{"formula": "UH12C8O6", "sg": "P-1", "case": "(001) surface, ending in half a plane of U over O, from the bulk band edges", "xc": "HSE06 hybrid DFT", "ionization energy [eV]": 6.35}
{"formula": "(100)-oriented SrRuO3 surface", "sg": "Cm", "case": "top layer Ru, then Sr, from the bulk band edges", "xc": "HSE06 hybrid DFT", "ionization energy [eV]": 5.01}